Simulation summary

With PBEsol, we obtain for RbFePBr [Cc] (remark: doubtful) an electronic density of states near the Fermi level (within about 0.2 eV) of 0.644 states/eV per atom.
Calculations on beta-SrSi<sub>2</sub> [I4<sub>1</sub>/amd] with PBE yield an electronic density of states near the Fermi level (within about 0.2 eV) of 0.308 states/eV per atom.
Calculations on WHfSe<sub>4</sub> [P3m1] with rev-vdW-DF2 yield an electronic density of states near the Fermi level (within about 0.2 eV) of 0.317 states/eV per atom.
Calculations on PtCu4Al5 [C2/m] with LDA yield an electronic density of states near the Fermi level (within about 0.2 eV) of 0.236 states/eV per atom.